DFT results

cubic indium sesquioxide, Cr-for-In substitution, charge +1, spin 1, on the In site with 6 O at a mean 2.19 Å, about C2 symmetry, nucleus: In with 6 O at 2.12 to 2.32 Å, 3.37 Å from the atom with the most spin, mean of 2 alike by PBEsol on HSE06 geometries => ¹¹⁵In nuclear quadrupole coupling constant -98.3 MHz, Voronoi spin population of the atom 0.004 electrons